Calculated properties

AM05 gives BaYLiSSe2 [Cmcm, No. 63] a calculated min. direct gap of 1.781 eV.
PBEsol+SOC gives HfVO4 [P-421m] (on the lattice of HfNbO4) a total magnetic moment per atom of 0.17 Bohr magnetons per atom.
DFT (r2SCAN) gives BaBi2HfO6 [R3] (+0.75% shear strain between [0001] and [1-100]) (remark: doubtful) an electron band mass of 0.87 m_e.
TASK gives Cs2KHTe2O8 [C2/m] a calculated band gap of 4.66 eV.
DFT (r2SCAN) gives CdSbSe2Cl [C2/m, No. 12] an electron band mass of 0.29 m_e.
WC predicts that Pd4Au5 [I4/mmm] has an electronic density of states near the Fermi level (within about 0.2 eV) of 0.514 states/eV per atom.
HSE03 gives W3Ru2Ni [P4/mmm] an average volume per atom of 14.1 Å³ per atom.
r2SCAN+rVV10 gives Ta5Cr4Mo [P4/mmm, No. 123] (constrained to the Ta5W4Mo lattice) an electronic density of states near the Fermi level (within about 0.2 eV) of 1.117 states/eV per atom.
AM05 predicts that Mn2B [I4/mcm] (-1.5% uniaxial strain along [100]) has an electronic density of states near the Fermi level (within about 0.2 eV) of 0.816 states/eV per atom.
DFT (PBEsol) gives Hf5In [Cmmm, No. 65] a D_calc of 13.16 g/cc, a mean NN distance of 3.077 Å, a lattice constant a of 4.369 Å, a unit cell dimension b of 13.43 Å, a length of lattice vector c of 4.333 Å and an average of the 12 shortest interatomic distances from the Hf site of 3.105 Å.
DFT (LDA) gives Ti3Mo4 [I4/mmm, No. 139] (pressure: 10 GPa) an electronic density of states near the Fermi level (within about 0.2 eV) of 1.047 states/eV per atom.
DFT (r2SCAN) gives Rb2SBr4 [I4/mmm, No. 139] a stiffness matrix element C33 of 19.14 GPa, a stiffness matrix element C44 of 6.75 GPa, a Poisson's ratio ν_H in the Hill approximation of 0.255, an aggregate compressional wave velocity V_P of 2.435 km s⁻¹, a polycrystalline transverse sound velocity of 1.396 km s⁻¹ and a θ_D from elastic constants of 137.6 K.